Simulation summary

diamond cubic Si in Fd-3m, vacancy of Si next to a vacancy of Si, charge -1, spin 1/2, about Cs symmetry, nucleus: Si with 4 Si at 2.35 to 2.37 Å, 8.86 Å from the atom with the most spin, mean of 2 alike by HSE (remark: the ground state is unsure; may not be the lowest state of this charge; may be spin-contaminated; not the lowest state that a search found; the isotropic part lacks core polarization) → ²⁹Si principal hyperfine coupling constant (smallest in magnitude) 21.7 MHz, ²⁹Si principal hyperfine coupling constant (intermediate in magnitude) 22.5 MHz, ²⁹Si principal hyperfine coupling constant of largest magnitude 33.9 MHz